Crystal; Symmetry; Case; Theory; Remark; Isotropic ¹⁷O hyperfine constant A_iso [MHz]; Anisotropic part b of the ¹⁷O hyperfine interaction (A∥ = a_iso + 2b) [MHz]; ¹⁷O quadrupolar coupling constant CQ [MHz]; Voronoi spin population of the atom [electrons]
θ-Al2O3; C2/m; Si on Al's site next to Si on Al's site, charge +1, spin 1/2, on the Al site with 4 O at a mean 1.77 Å and the Al site with 4 O at a mean 1.77 Å, about Cs symmetry, nucleus: O with 3 Al at 1.75 to 1.86 Å, 3.1 Å from the atom with the most spin; PBEsol on HSE06 geometries; this charge is never the stable one; -23.6; -3.50; 3.05; 0.041